| Compound | Space group | System | Method | Remark | Result |
|---|---|---|---|---|---|
| clean (-111)-oriented monoclinic ZrO2 surface | - | surface O atom (bonded to 3 Zr, and to Si of the adsorbate; 0.7 Å below the adsorbate-free surface's top heavy atom) beside intact adsorbed SiH2(NEt2)2, surface coverage 0.75 nm⁻² | r2SCAN on r2SCAN+rVV10 geometries | - | atoms-in-molecules (AIM) charge on O in the ground state -1.51 e; final-state partial charge on O from Bader analysis, including the charge of the core hole -0.92 e |
| (-111) face of monoclinic-phase HfO2 hydroxylated to 2.3 terminal and 2.3 bridging OH nm⁻² with 2.3 coadsorbed H2O nm⁻² | - | surface O atom (bonded to H and Hf, and to Ga of the adsorbate; level with the adsorbate-free surface's top heavy atom) beside the adsorbed product of the step O-H* + GaMe3 → O-GaMe2* + CH4, surface coverage 0.76 nm⁻² | r2SCAN on r2SCAN+rVV10 geometries | the product may have lower forms | atoms-in-molecules (AIM) charge on O in the ground state -1.32 e; final-state partial charge on O from Bader analysis, including the charge of the core hole -0.84 e |
| α-cristobalite SiO2(101) surface with 4.9 single silanol groups per nm² | - | O atom (in C4H12NO3Si; bonded to 2 O; accepting an H bond from O) of the adsorbed product of the step O-SiH2(NHtBu)* + O3 → O-SiH(NHtBu)(OOOH)* (earlier: SiH2(NHtBu)2 binds at O-H and loses NHtBu as tBuNH2), surface coverage 0.61 nm⁻² | r2SCAN on r2SCAN+rVV10 geometries | the product may have lower forms; less sure, as electrons probably drifted into a level that the hole pulls down | final-state partial charge on O from Bader analysis, including the charge of the core hole 0.03 e; Bader electrons gained by the adsorbate upon core-hole creation (overestimates the charge transfer) 0.12 |
| HfSiO4 | I41/amd | Si on Hf's site next to Ti on Hf's site, charge 0 | r²SCAN | - | O Bader charge (one atom, 3.6 Å from the defect center) -1.44 e; O Bader charge (one atom, 3.7 Å from the defect center) -1.44 e; O Bader charge (one atom, 3.9 Å from the defect center) -1.44 e; Si Bader charge (one atom, 4.0 Å from the defect center) 3.18 e |
| hydroxyl-covered hexagonal La2O3(0001) bearing 10.0 OH groups per square nanometer | - | surface O atom (bonded to H and 2 La, and to Hf of the adsorbate; 0.1 Å above the adsorbate-free surface's top heavy atom) beside intact adsorbed HfCl4, surface coverage 0.83 nm⁻² | r2SCAN on r2SCAN+rVV10 geometries | one of several forms of this termination; the surface is metastable, as it has a lower form; a bond of the surface opens; a little less sure, as it converged slowly | final-state partial charge on O from Bader analysis, including the charge of the core hole -0.85 e |
| clean (010) surface of β-Ga2O3 | - | surface O atom (bonded to Ga, and to Si of the adsorbate; 0.5 Å above the adsorbate-free surface's top heavy atom) beside reacted Si2Cl6 (split into Cl4Si2 (on O) and 2 × Cl (on Ga)), surface coverage 0.73 nm⁻² | r2SCAN on r2SCAN+rVV10 geometries | the surface is metastable, as it has a lower form; other products may be lower | atoms-in-molecules (AIM) charge on O in the ground state -1.47 e; final-state partial charge on O from Bader analysis, including the charge of the core hole -0.88 e |
| HfZrO4 | Pc | La-vacancy pair (La_Hf–V_O), ferroelectric orthorhombic phase with alternating (001) planes of Hf and Zr, q = -3, at the O site neighboring 2 Hf at 2.04–2.13 Å and 1 Zr at 2.17 Å | r²SCAN | the vacancy's electrons may be shared out unevenly | O Bader charge (one atom, 2.4 Å from the defect center) -1.32 e; O Bader charge (one atom, 2.6 Å from the defect center) -1.34 e; Zr Bader charge (one atom, 2.7 Å from the defect center) 1.81 e; ⟨q_Bader⟩ over 2 O atoms at 2.7 Å from the defect centre -1.33 e; Hf Bader charge (one atom, 2.7 Å from the defect center) 1.99 e; O Bader charge (one atom, 2.9 Å from the defect center) -1.33 e |
| TiO2(001) (anatase, hydroxylated, terminal OH at 4.7 nm⁻²) | - | surface O atom (bonded to 2 Ti, and to Mo of the adsorbate; 0.9 Å below the adsorbate-free surface's top heavy atom) beside intact adsorbed MoF6, surface coverage 0.78 nm⁻² | r2SCAN on r2SCAN+rVV10 geometries | the real surface's full reconstruction is left out; at best metastable, as a reacted form is lower | atoms-in-molecules (AIM) charge on O in the ground state -1.05 e; final-state partial charge on O from Bader analysis, including the charge of the core hole -0.71 e |
| α-quartz GeO2 | P3121 | vacancy of Ge next to a vacancy of O, charge -2 | r²SCAN | - | O Bader charge (one atom, 6.8 Å from the defect center) -1.28 e |
| uncovered (110) face of molybdenum | - | O atom (bonded to C and Si, and to Mo of the surface; one of 2 alike) of intact adsorbed (3-aminopropyl)triethoxysilane, surface coverage 0.65 nm⁻² | r2SCAN on r2SCAN+rVV10 geometries | - | atoms-in-molecules (AIM) charge on O in the ground state -1.41 e; final-state partial charge on O from Bader analysis, including the charge of the core hole -0.86 e; Bader electrons gained by the adsorbate upon core-hole creation (overestimates the charge transfer) 0.52; initial-state O 1s CLS range over like atoms (max − min) 0.09 eV |
| hydroxylated cubic bixbyite In2O3(111) (3.4 bridging OH/nm²) | - | O atom (in CHO2; bonded to C, and to In of the surface; accepting an H bond from O; one of 2 alike) of reacted HCOOH (split into CHO2 (on In) and H (on O)), surface coverage 0.56 nm⁻² | r2SCAN on r2SCAN+rVV10 geometries | other products may be lower | atoms-in-molecules (AIM) charge on O in the ground state -1.28 e; final-state partial charge on O from Bader analysis, including the charge of the core hole -0.74 e; Bader electrons gained by the adsorbate upon core-hole creation (overestimates the charge transfer) 0.21; initial-state O 1s CLS range over like atoms (max − min) 0.07 eV |
| hydroxylated α-Al2O3(0001) surface with 15.3 bridging OH groups per nm² | - | surface O atom (bonded to 2 Al, and to Cu of the adsorbate; accepting an H bond from O; 0.1 Å below the adsorbate-free surface's top heavy atom) beside the adsorbed product of the step O-H* + [Cu(iPr-amd)]2 → O-Cu2(iPr-amd)* + HiPr-amd (iPr-amd = N,N'-diisopropylacetamidinato), surface coverage 0.73 nm⁻² | r2SCAN on r2SCAN+rVV10 geometries | the product may have lower forms | atoms-in-molecules (AIM) charge on O in the ground state -1.46 e; final-state partial charge on O from Bader analysis, including the charge of the core hole -0.87 e |
| non-crystalline Ta2O5 carrying 4.7 OH per nm² of surface | - | O atom (in C6H15O3Ti; bonded to C and Ti; one of 2 alike) of the adsorbed product of the step O-Ti(OiPr)3* + H2O → O-Ti(OH)(OiPr)2* + iPrOH (earlier: Ti(OiPr)4 binds at O-H and loses OiPr as iPrOH), surface coverage 0.79 nm⁻² | r2SCAN on r2SCAN+rVV10 geometries | one small patch, and a learned potential made the glass; the surface is metastable, as it has a lower form; the product may have lower forms | atoms-in-molecules (AIM) charge on O in the ground state -1.14 e; final-state partial charge on O from Bader analysis, including the charge of the core hole -0.70 e; Bader electrons gained by the adsorbate upon core-hole creation (overestimates the charge transfer) 0.19; initial-state O 1s CLS range over like atoms (max − min) 0.18 eV |
| cuprite (Cu2O) | - | Zn-vacancy pair (Zn_Cu–V_O), net charge -1 e | r²SCAN | - | O Bader charge (one atom, 4.0 Å from the defect center) -1.11 e; ⟨q_Bader⟩ over 2 Cu atoms at 4.2 Å from the defect centre 0.53 e; O Bader charge (one atom, 4.6 Å from the defect center) -1.09 e |
| bare C54-TiSi2(001) | - | O atom (in C6O5W; bonded to C; O-C 1.15 Å; one of 2 alike) of reacted W(CO)6 (split into C6O5W (on Si and Ti) and O (on Si and Ti)), coverage 0.64 per nm² | r2SCAN on r2SCAN+rVV10 geometries | the thin slab distorts; the surface is metastable, as it has a lower form; other products may be lower | atoms-in-molecules (AIM) charge on O in the ground state -1.14 e; initial-state O 1s CLS range over like atoms (max − min) 0.08 eV |
| monoclinic HfO2(001) between Ti3AlC(001) electrodes | - | O atom (bonded to 3 Hf at 2.06 to 2.36 Å and 1 Ti at 2.26 Å; 3.9 Å from the defect's centre; 3.1 Å into the monoclinic HfO2(001) from the electrode's outer plane) at Cl on C's site (0.8 Å into the electrode from the electrode's outer plane) in a stack | r²SCAN | one small model of the interface; includes a wider rearrangement of the stack; the stack's own moments are left out | oxygen net charge from Bader partitioning of the ground-state density -1.40 e; electron gain on the core-hole atom in bands within about 1 eV of the Fermi level -0.01 |
| amorphous Si2N2O with 1.7 NH2, 3.4 OH and 3.4 NH per nm² | - | surface O atom (bonded to Si, and to W of the adsorbate; 1.1 Å below the adsorbate-free surface's top heavy atom) beside intact adsorbed WF6, coverage 0.85 per nm² | r2SCAN on r2SCAN+rVV10 geometries | one small patch, and a learned potential made the glass; the surface is metastable, as it has a lower form; a bond of the surface opens | atoms-in-molecules (AIM) charge on O in the ground state -1.30 e; final-state partial charge on O from Bader analysis, including the charge of the core hole -0.80 e |
| an extra O atom in amorphous Ni50Zr50 | - | in one cell, at the most stable site, with nearby atoms Zr 2.09, Zr 2.13, Zr 2.13, Zr 2.14 Å away | r²SCAN | a learned potential made the glass | AIM charge of O -1.39 e; rough estimate of the partial volume of oxygen 4.8 Å³; displacement of the most displaced host atom (Zr) 0.35 Å |
| bare, distorted (100) surface of cubic TaN | - | O atom (in ClMoO2; bonded to Mo, and to Ta of the surface; one of 2 alike) of the adsorbed product of the step MoO2Cl2 → MoO2Cl* + Cl*, surface coverage 0.65 nm⁻² | r2SCAN on r2SCAN+rVV10 geometries | the thin slab distorts; the surface is metastable, as it has a lower form; the program warned about the relaxation's electronic state; the product may have lower forms | atoms-in-molecules (AIM) charge on O in the ground state -1.08 e; final-state partial charge on O from Bader analysis, including the charge of the core hole -0.72 e; Bader electrons gained by the adsorbate upon core-hole creation (overestimates the charge transfer) 0.79; initial-state O 1s CLS range over like atoms (max − min) 0.23 eV |